Calculated properties

Task: estimate the Tersoff (force field) result for 2H-silicon carbide.
Answer: relative energy E_rel (reference: Cm structure) -638.2 meV atom⁻¹

Q: What does PBE give for wurtzite SiGe (remark: doubtful: it includes the strain energy of another functional's geometry)?
A: The relative energy E_rel (reference: Cm structure) is 18.97 meV atom⁻¹.

Task: estimate the PBEsol result for ilmenite-type zinc metasilicate.
Answer: relative energy E_rel (reference: Cm structure) -203.0 meV atom⁻¹

Task: estimate the SevenNet-l3i5+D3(BJ) (machine-learned potential) result for tantala in I4/mmm, no. 139.
Answer: relative energy E_rel (reference: Cm structure) 128.4 meV atom⁻¹

Q: What does r2SCAN give for wurtzite GeC in P63mc?
A: The relative energy E_rel (reference: Cm structure) is -400.6 meV atom⁻¹.

Q: What does PBE give for CuZr in Cmcm (remark: doubtful: it includes the strain energy of another functional's geometry)?
A: The relative energy E_rel (reference: Cm structure) is 4.99 meV atom⁻¹.

Q: What does AM05 give for VNbO4 in Cmmm (remark: doubtful: it includes the strain energy of another functional's geometry)?
A: The relative energy E_rel (reference: Cm structure) is 8.28 meV atom⁻¹.

Q: What does r2SCAN give for CuAu-ordered GaAlN2 in P-4m2?
A: The relative energy E_rel (reference: Cm structure) is 10.18 meV atom⁻¹.

Q: What does PBEsol give for ilmenite-type ZnSnO3 in R-3 (remark: doubtful)?
A: The relative energy E_rel (reference: Cm structure) is -137.6 meV atom⁻¹.

Task: estimate the SevenNet-0 (machine-learned potential) result for SiSn in P63/mmc (remark: doubtful: it relaxed to a cell whose proportions differ from the given one's by over 8%).
Answer: relative energy E_rel (reference: Cm structure) 227.6 meV atom⁻¹

Q: What does PBEsol give for wurtzite zinc sulphide in P63mc, no. 186 (input structure: wurtzite (B4))?
A: The relative energy E_rel (reference: Cm structure) is 1.57 meV atom⁻¹.

Task: estimate the PBE+D3(BJ) result for orthorhombic perovskite cadmium metastannate (remark: doubtful: it includes the strain energy of another functional's geometry).
Answer: relative energy E_rel (reference: Cm structure) -85.99 meV atom⁻¹

Task: estimate the PET-OMat-S+D3(BJ) (machine-learned potential) result for Zn2SSe in R3m, no. 160.
Answer: relative energy E_rel (reference: Cm structure) 6.46 meV atom⁻¹

Q: What does r²SCAN+rVV10 give for ZnMgO2 in R-3m, no. 166 (remark: doubtful: it includes the strain energy of another functional's geometry)?
A: The relative energy E_rel (reference: Cm structure) is -26.89 meV atom⁻¹.

Q: What does GFN1-xTB (tight binding) give for tetradymite-type Bi2SeTe2 in R-3m?
A: The relative energy E_rel (reference: Cm structure) is -10.83 meV atom⁻¹.

Q: What does r2SCAN give for HfZrPb2O6 in R3m, no. 160 (remark: doubtful: it includes the strain energy of another functional's geometry)?
A: The relative energy E_rel (reference: Cm structure) is -0.64 meV atom⁻¹.